First-principles data

Calculations on a substitutional phosphorus impurity at the sulfur site (6-fold site) in Nb₃S₄ (P6₃/m) (sublattice concentration 1/16) with r2SCAN yield an a-axis length of 9.578 Å, a cell parameter along the c axis of 3.434 Å, a mean distance between the dopant and its 6 nearest neighbours of 2.544 Å and a per-atom volume change ΔV/V0 of 0.042 %.
With r²SCAN+rVV10, we obtain for a neutral Li interstitial in TaW2MoSe8 (P-6m2) (36-atom cell) a density of states N(E) averaged over approximately EF ± 0.4 eV of 0.354 states/eV per atom.